Computed values

crystal, system, method, remark, mean bond length of O bound to 2 cations (at the polarization's negative face) [Å], mean Bader charge of O bound to 2 cations (at the polarization's negative face) [e], mean bond length of O bound to 3 cations (at the polarization's negative face) [Å], mean Bader charge of O bound to 3 cations (at the polarization's negative face) [e]
"slab model of the orthorhombic Pca21 ZrO2 (011) surface (free-standing, 10 cation layers)", "bulk P ∥ c, clean slab", r2SCAN+rVV10, not checked against measurements; it may have no barrier to the lower form; only metastable, 2.01, -1.25, 2.12, -1.32